{"formula": "amorphous In-Ga-Zn oxide (In:Ga:Zn = 2:1:1)", "case": "In atom (bonded to 6 O; to 5 O without the defect; 3.17 Å from the defect) at interstitial H (charge -1; as a hydroxyl; nearest metals In at 2.7 Å, In at 2.8 Å, In at 2.9 Å, Ga at 2.9 Å and Ga at 2.9 Å)", "xc": "r2SCAN", "remark": "not checked against measurements; a learned potential made the glass; metals trap two of the electrons, and in HSE06 such forms are almost never as stable as charge +1; includes a lasting rearrangement of the glass; without the cell's charged background, about 0.2 eV higher per unit of positive charge; with the core hole its sign may differ", "In 1s binding energy shift without final-state effects, relative to the In average in the defect-free film [eV]": -0.30, "In 1s BE shift (initial state only, same atom, defective minus pristine) [eV]": -0.50}
{"formula": "InGaZnO4 with an amorphous structure", "case": "In atom (bonded to 6 O; 3.92 Å from the defect) at an O vacancy (charge +2; the missing O was bonded to 1 In and 3 Zn; nearest metals Zn at 2.0 Å, In at 2.2 Å, Zn at 2.4 Å, Zn at 2.7 Å and Zn at 3.3 Å)", "xc": "r2SCAN", "remark": "not checked against measurements; a learned potential made the glass; includes a lasting rearrangement of the glass; without the cell's charged background, about 0.2 eV higher per unit of positive charge; with the core hole its sign may differ", "In 1s binding energy shift without final-state effects, relative to the In average in the defect-free film [eV]": -0.15, "In 1s BE shift (initial state only, same atom, defective minus pristine) [eV]": 0.08}
{"formula": "amorphous indium zinc oxide with an atomic In:Zn ratio of 5:1", "case": "In atom (bonded to 5 O; 3.91 Å from the defect) at interstitial H (charge +1; as a hydroxyl; nearest metals Zn at 2.2 Å, In at 2.5 Å, In at 2.5 Å, Zn at 2.7 Å and In at 2.8 Å)", "xc": "r2SCAN", "remark": "not checked against measurements; a learned potential made the glass; without the cell's charged background, about 0.2 eV higher per unit of positive charge; with the core hole its sign may differ", "In 1s binding energy shift without final-state effects, relative to the In average in the defect-free film [eV]": 0.24, "In 1s BE shift (initial state only, same atom, defective minus pristine) [eV]": 0.04}
{"formula": "amorphous indium gallium zinc oxide with an atomic ratio of In:Ga:Zn = 1:2:1", "case": "In atom (bonded to 5 O; 3.81 Å from the defect) at an O vacancy (charge +2; the missing O was bonded to 2 Ga and 1 Zn; nearest metals Zn at 2.2 Å, Ga at 2.3 Å, Ga at 2.3 Å, Ga at 3.0 Å and Ga at 3.2 Å)", "xc": "r2SCAN", "remark": "not checked against measurements; a learned potential made the glass; without the cell's charged background, about 0.2 eV higher per unit of positive charge; with the core hole its sign may differ", "In 1s binding energy shift without final-state effects, relative to the In average in the defect-free film [eV]": -0.08, "In 1s BE shift (initial state only, same atom, defective minus pristine) [eV]": 0.31}